DFT results

Crystal	Space group	Case	Method	Mean density of states in a window of roughly ±0.4 eV centred on E_F [states/eV per atom]
C49 TiSi2	Cmcm	Mo substituting for Si (12-fold site), 25% Mo	DFT (LDA)	0.499